Computed values

RbAuS₂ (Cmcm), (100) slab, 14.2-Å-thick slab
functional: hybrid DFT (HSE06)
electron affinity: 3.5 eV

GaAl3As4 (I-42m), Hg substituting for Al (site 1 of 2), 1 in 12
functional: optB88-vdW
calculated widest gap near the Fermi level: 1.075 eV
calculated gap between filled and empty levels: 0.000 eV
lab value: undoped Ga0.25Al0.75As (alloy, F-43m): band gap 2.0 eV (300 K, indirect, Schottky barrier photoresponse)

BaMgPdAl (R3m)
functional: r²SCAN+SOC
volume: 27 Å³/atom

Y₂ZrRh₃ (P3̄m1), (101̄0) slab, 12.2-Å-thick slab
functional: DFT (r2SCAN)
density of states within about 0.2 eV of the Fermi level: 0.566 states/eV per atom

NaBa3TaO6 (R-3c), Zr substituting for Ta, 1 in 4
functional: hybrid DFT (HSE06)
calculated widest gap near the Fermi level: 4.790 eV
calculated gap between filled and empty levels: 0.000 eV
net spin moment of the cell: 1 μB
largest spin moment on one atom: 0.134 μB

HfZr₂Co₃ (P3̄m1), (101̄0) slab, 7.7-Å-thick slab
functional: HISS
remark: doubtful
net magnetic moment: 0.4 μB/atom

Cr₆InSi (Pm3̄), neutral Si-on-In antisite (SiIn), 32 atoms per supercell, pure elements as reference
functional: DFT (PBEsol)
formation energy: -2.9 eV

MgPt₄Pd₄ (I4/mmm)
functional: DFT (r2SCAN)
lattice constant a: 8.399 Å
lattice constant c: 3.856 Å
density: 15.02 g/cm³
mean distance to the nearest neighbour: 2.755 Å
shortest distance between two atoms: 2.753 Å

MgZn₂O₃ (Amm2), Fe incorporated on the Zn sublattice (FeZn) (site 3 of 4), 1-in-8 replacement
functional: hybrid DFT (HSE06)
calculated gap between filled and empty levels: 1.140 eV
net spin moment of the cell: 4 μB
largest spin moment on one atom: 3.456 μB

HfPdCuIn (F4̄3m)
functional: PET-OMAD-S (machine-learned potential)
shear modulus (Hill average): 42.29 GPa
Young's modulus (Hill average): 115.1 GPa
elastic constant C11: 163.9 GPa
elastic constant C12: 125.2 GPa
elastic constant C44: 70.85 GPa
Poisson's ratio (Hill average): 0.361

barium hexafluorotitanate (BaTiF₆) (R3̄m), (112̄0) slab, 11.1-Å-thick slab
functional: DFT (r2SCAN)
electron affinity: 4.6 eV

Mo₂Ru₃Ni (P3m1)
functional: DFT (r2SCAN)
volume: 14 Å³/atom

YPd₂Au₈ (C2/m), (100) slab, 7.2-Å-thick slab
functional: DFT (r2SCAN)
work function: 4.7 eV

InGeS3, Zn substituting for In in a sheet, 1 in 8
functional: HISS
remark: doubtful: the k-mesh, or the interpolation on it, may be too coarse
ionization energy: 7.0 eV

Ba2SrO3 (Fddd), N substituting for O (site 1 of 2), 1 in 12
functional: hybrid DFT (HSE06)
remark: doubtful: differences from other cells or methods may come from unequal k-meshes, smearings or other settings
largest spin moment on one atom: 0.847 μB

Ta₂Nb₅ (I4/mmm), neutral Nb monovacancy (VNb) (site 1 of 3), 35-atom simulation cell, Nb-rich chemical potentials
functional: hybrid DFT (HSE06)
remark: doubtful: it includes the strain energy of another functional's geometry
formation energy: 3.1 eV

Ta₃Mo₅ (R3m)
functional: DFT (LDA)
density of states within about 0.4 eV of the Fermi level: 0.581 states/eV per atom

LuCo2Ge2 (I4/mmm), (100) surface, 7.7 Å film
functional: hybrid DFT (HSE06)
calculated band gap: 0.0 eV

MgY₃N, film, in (101̄0) orientation,, ~8 Å thick ({211} of the parent cubic lattice)
functional: DFT (r2SCAN)
density of states within about 0.2 eV of the Fermi level: 0.838 states/eV per atom

Zr₂Zn₂GaAl, film, in (112̄0) orientation,, around 8 Å in thickness
functional: DFT (r2SCAN)
density of states within about 0.2 eV of the Fermi level: 0.547 states/eV per atom

LaY2AlC (P2/m), Zr substituting for La, 1 in 6
functional: MACE-MPA-0 (machine-learned potential)
substitution energy: -0.4 eV

EuAu2Ge2 (I4/mmm)
functional: LDA+U+SOC
net magnetic moment: 1.4 μB/atom

ZrTaSi (P4/nmm), (100) slab, 3.8-Å-thick slab
functional: hybrid DFT (HSE06)
density of states within about 0.2 eV of the Fermi level: 0.595 states/eV per atom

B11 TiAu, Bi incorporated on the Ti sublattice (BiTi), 1-in-16 replacement
functional: PET-MAD-S 1.6 (machine-learned potential)
substitution energy: 2.1 eV

RuZn₃, film, in (100) orientation,, ~7 Å thick, outermost Zn replaced by Li
functional: hybrid DFT (HSE06)
calculated band gap: 0.0 eV

titanium triselenide (TiSe₃) (P2₁/m), P incorporated on the Se sublattice (PSe) (site 3 of 3), 1-in-24 replacement
functional: MACE-MPA-0+D3(BJ) (machine-learned potential)
substitution energy: 1.0 eV

rhombohedral lanthanum cobalt manganite, (112̄0) slab, 10.9-Å-thick slab
functional: hybrid DFT (HSE06)
ionization energy: 6.0 eV

Sr4TaSbN2O6 (Amm2)
functional: PBE0-1/3
remark: doubtful: it includes the strain energy of another functional's geometry
energy of mixing from Sr2TaNO3 and Sr2SbNO3 in the Cmcm structure: -29.71 meV/atom

FeIr2Rh (Pmm2), neutral Ir vacancy (next to 2 Fe, 6 Ir and 4 Rh), 32-atom cell, from the pure elements
functional: DFT (r2SCAN)
remark: not the ground state; doubtful
formation energy: 1.8 eV

Zr₃TaSe₈, neutral Zr monovacancy (VZr) (site 2 of 2) in a sheet, 36-atom supercell
functional: hybrid DFT (HSE06)
density of states within about 0.4 eV of the Fermi level: 0.253 states/eV per atom

Sc₂S (P6₃/mmc), (101̄0) slab, 5.9-Å-thick slab
functional: DFT (PBEsol)
calculated band gap: 0.0 eV

ZrTi₃Te₈ (R3̄m), two-dimensional crystal, 3-layer slab
functional: DFT (r2SCAN)
work function: 5.0 eV